| Compound | Symmetry | System | Functional | Calculated electronic band gap [eV] | observed |
|---|---|---|---|---|---|
| ZnTe | P6422, hexagonal | -2.4% axial strain in the [1-100] direction | HSEsol | 1.38 | unstrained ZnTe (F-43m): band gap = 2.26 eV (bulk) |
| Ga2InSb3 | P63mc, hexagonal | - | WC | 0.00 | - |